Calculations on ordered InP₀.₅As₀.₅ (Pmn2₁, #31) (-1% uniaxial strain along [100]) with SevenNet-0+D3(BJ) (machine-learned potential) yield a strain energy of 0.530 meV/atom and a uniaxial tensile stress (negative in compression) of -0.629 GPa.

With PET-OMat-S (machine-learned potential), we obtain for NbCo4Ni3Si4 (Pm) an E_form of -0.4 eV atom⁻¹.